DFT results

NTi (P6₃/mmc); PET-OMAD-S (machine-learned potential); formation energy per atom -1.72 eV/atom; vs experiment: NTi (Fm-3m): formation enthalpy -80 kcal/mol, or -1.73 eV/atom (298 K)
NbCrMo (P3m1); MACE-MPA-0 (machine-learned potential); elastic constant C44 111.0 GPa; VRH Poisson's ratio 0.382; longitudinal acoustic velocity (polycrystalline average) 6.089 km s⁻¹; aggregate shear-wave velocity VS 2.659 km s⁻¹; Debye temperature (elastic) 361.4 K
O₄ScTa (I4̄m2); DFT (PBE); CBM effective mass 0.49 m_e
In3Tl2AlSb6 (C222); r2SCAN meta-GGA; theoretical density 5.995 g cm⁻³; nearest-neighbor distance averaged over all atoms 2.785 Å; a-axis lattice constant 6.534 Å; unit-cell parameter b 19.62 Å; lattice constant c 6.530 Å; average distance from the Tl site to its 4 nearest neighbors 2.886 Å
GaInO₆Sc₂ (R3), under uniaxial strain of -3% in the [0001] direction; DFT (PBE); computed E_gap 3.28 eV
F₃KNi (P4/mmm), 1.5 GPa; r2SCAN meta-GGA; magnetic moment per atom 0.00 Bohr magnetons per atom
Cl₆Mg₂Zn (C2/m), -1% equibiaxial strain in (100); r²SCAN+rVV10; computed smallest direct gap 5.474 eV
CIY, 2D slab; DFT (PBE); a-axis lattice constant 3.911 Å; unit-cell parameter b 7.331 Å; nearest-neighbor distance averaged over all atoms 2.260 Å; vertical distance between the top and bottom atoms 6.948 Å; shortest bond length from C to its first coordination sphere 1.328 Å; largest C–ligand distance in the first coordination shell 1.328 Å
Tl3AsSe3 (R3m); DFT (PBE) (remark: doubtful); directional harmonic mean hole mass ⟨1/mh*⟩⁻¹ 0.485 m_e
S₂Ti (P3̄m1), +1.5% equibiaxial strain in (0001); DFT-LDA; lowest optical phonon frequency at Γ (imaginary shown as negative) 168.5 cm-1
GeSb₄Se₈Sn (Cm); PET-OMat-S (machine-learned potential); volume per atom 29.4 Å^3/atom
PdPtSi₂ (Pm); r2SCAN meta-GGA; formation energy per atom -0.61 eV/atom